Computed values

| Crystal | Case | Method | Remark | Result |
|---|---|---|---|---|
| diffusion of Zr along the coincidence interface between Cu(111) and N-terminated TiN(111) | matched at 4:3 surface cells, rotated by 30°, TiN strained by -2.4% and -2.4% | DFT (PBEsol) | the same calculation in r2SCAN missed its lab check; an idealized interface | energy of the substitutional Zr above the most stable state of Zr there 0.01 eV; energy of the pair of substitutional Zr and a vacancy on Cu sites above the most stable state of Zr there 0.00 eV |
| grain boundary diffusion of Zr along the Σ5 (210)[001] symmetric tilt grain boundary in fcc Rh | - | DFT (r2SCAN) | this method missed its lab check | energy of the substitutional Zr above the most stable state of Zr there 0.00 eV; energy of the pair of substitutional Zr and a vacancy on Rh sites above the most stable state of Zr there 0.16 eV; energy of the Zr interstitial or interstitialcy above the most stable state of Zr there 1.01 eV |